Calculated properties

We ran r²SCAN on an O vacancy near the GeO2/Ge(001) interface (model 2) (1.5 Å into the Ge from interface 1, total charge 0, reaction: Ge-Ge + H2O → Ge-OH + H-Ge) (remark: one path at one site in one model; the products have a lower arrangement; not checked against measurements) and found that its energy of the final state relative to the neutral site alone and H2O in the gas is 1.00 eV.